First-principles data

At the r2SCAN+rVV10 level, Cl8 F1 Tc2 (space group C2/m) shows a plasma frequency of 0.81 eV, an rms Fermi velocity ⟨v_F²⟩^(1/2) of 0.97 ×10⁵ m/s, a resistivity–mean free path product (ρλ) of 77.4 ×10⁻¹⁶ Ω m², a minimum unscreened plasma frequency of 0.03 eV, a max. plasma freq. of 1.28 eV and a best-axis ρλ of 31.4 ×10⁻¹⁶ Ω m². At the r2SCAN meta-GGA level, Ir1 P2 Sc6 (space group P-62m) shows a plasma frequency of 2.05 eV, an rms Fermi velocity ⟨v_F²⟩^(1/2) of 2.55 ×10⁵ m/s, a resistivity–mean free path product (ρλ) of 31.2 ×10⁻¹⁶ Ω m², a minimum unscreened plasma frequency of 1.46 eV, a max. plasma freq. of 2.89 eV and a best-axis ρλ of 15.7 ×10⁻¹⁶ Ω m².